Simulation summary

monoclinic HfO2 [P21/c], As on Hf's site, in the growth that favours it most
functional: r²SCAN with HSE06 band edges
energy of formation for net charge +1 with the electron chemical potential at the VBM: -0.82 eV
energy of formation for net charge 0 with the electron chemical potential at the VBM: 1.77 eV
energy of formation for net charge -1 with the electron chemical potential at the VBM: 3.69 eV

η-Mo3Co3C
functional: DFT (r2SCAN)
single-axis rms displacement u_rms (Mo, 298 K): 0.074 Å
single-axis rms displacement u_rms (Co, 298 K): 0.072 Å
single-axis rms displacement u_rms (C, 298 K): 0.071 Å

CaCrO4 (calcium chromate(VI)) [I41/amd], vacancy on the oxygen sublattice
functional: r²SCAN with HSE06 band edges
remark: further charges may be stable
zero-phonon line for electron capture in charge state +2: 1.86 eV

La4IrCu3 [Pmm2], 193Ir Mössbauer spectrum
functional: DFT (r2SCAN)
Ir quadrupole splitting: -3.34 mm/s
Ir-site V_zz: -21.7 ×10²¹ V/m²
(V_xx − V_yy)/V_zz at the Ir site: 0.08

Sc5Ni2Au [I4/mcm]
functional: DFT (r2SCAN)
Au-site V_zz: 6.58 ×10²¹ V/m²
(V_xx − V_yy)/V_zz at the Au site: 0.00

Pt2Ge3 (100) (Pnma) on cadmium sulfide (10-10) (P63mc)
functional: r²SCAN+rVV10
remark: this method failed a lab check: work of separation
separation work: 0.87 J m⁻²

MgZn4Te5 [P3m1]
functional: HSE06 with spin–orbit coupling
S_undoped(900 K) with DOS scattering: -1068 uV/K

CaMnPtGe2 [I-4m2]
functional: r²SCAN with spin–orbit coupling
MAE density: 1.46 MJ/m³
magnetic anisotropy energy (MAE): 0.84 meV per magnetic atom

CoMnP2O7 [P1]
functional: r²SCAN+U
single-axis rms displacement u_rms (Co, 298 K): 0.077 Å
single-axis rms displacement u_rms (Mn, 298 K): 0.091 Å
single-axis rms displacement u_rms (P, 298 K): 0.066 Å
single-axis rms displacement u_rms (O, 298 K): 0.097 Å

Rb3SrHg2Cl9 [P-3m1]
functional: r²SCAN+rVV10
Hg-site V_zz: 0.70 ×10²¹ V/m²
(V_xx − V_yy)/V_zz at the Hg site: 0.00

LaZnAl3 [I-4m2]
functional: DFT (r2SCAN)
A^U: 0.22

Y2Ir [Pnma], 193Ir Mössbauer spectrum
functional: DFT (r2SCAN)
Ir quadrupole splitting: 1.41 mm/s
Ir-site V_zz: 9.14 ×10²¹ V/m²
(V_xx − V_yy)/V_zz at the Ir site: 0.14